Computed values

BaSr2Te3 (P-3m1, No. 164)
functional: r2SCAN
Voigt–Reuss–Hill shear modulus: 20.61 GPa
Hill-averaged Young's modulus: 51.28 GPa
elastic modulus C11: 58.96 GPa
elastic modulus C12: 17.26 GPa
elastic modulus C13: 23.68 GPa

KCa2Cd2As3 (R-3m, No. 166)
functional: SevenNet-l3i5 (machine-learned potential)
Voigt–Reuss–Hill shear modulus: 16.48 GPa
Hill-averaged Young's modulus: 41.10 GPa
elastic modulus C11: 67.21 GPa
elastic modulus C12: 24.03 GPa
elastic modulus C13: 11.95 GPa
elastic modulus C33: 33.06 GPa